First-principles data

Ru(0001), with a quarter layer of O in hcp hollows (2×2), band of the antisymmetric Ru-O stretch of O bonded to C and three Ru (one mode per cell) at the reacting site after the step MeOH → OMe* + H* (MeOH dissociates at a bond to H), 1.0 nm² cell by r2SCAN+rVV10 (remark: such values missed their lab check in r2SCAN+rVV10; the product may have lower forms) → harmonic vibrational wavenumber ν̃ 369 cm-1, harmonic vibrational frequency upon H-to-D isotopic substitution 354 cm-1
(101) surface of α-cristobalite SiO₂ with 4.9 Q³ silanols/nm², band of the C-C stretch of CH3 bonded to C (mixed with the rock of CH3 bonded to C; the higher in wavenumber of 2 such; one mode per cell) at the reacting site after the step O-HfCl3* + iPrOH → O-HfCl2(OiPr)* + HCl (earlier: HfCl4 binds at O-H and loses Cl as HCl), simulation cell of 1.6 nm² by rev-vdW-DF2 (remark: such values missed their lab check in r2SCAN+rVV10; the product may have lower forms) → harmonic vibrational wavenumber ν̃ 1121 cm-1
hydroxylated α-Al2O3(0001), with 15.3 bridging OH per nm², gain peak (mostly the antisymmetric C-H stretch of CH3 bonded to O) in the infrared difference spectrum (after less before, reacting groups only, field normal to the surface, 20 cm-1 line width) of the step O-H* + SiPh(OMe)3 → O-SiPh(OMe)2* + MeOH, 1.4 nm² cell by r2SCAN+rVV10 (remark: such values missed their lab check in r2SCAN+rVV10; the product may have lower forms) → harmonic vibrational wavenumber ν̃ 3079 cm-1
fluorinated MgO(111), with 13.1 bridging F per nm², band of the antisymmetric Mg-F stretch of F bonded to three Mg (mixed with the Mg-F stretch of F bonded to three Mg; motion of the slab's own bonds; 15 modes per cell), 0.9 nm² cell by DFT-PBEsol (remark: such values missed their lab check in r2SCAN+rVV10) → harmonic freq. (intensity-weighted avg.) 400 cm-1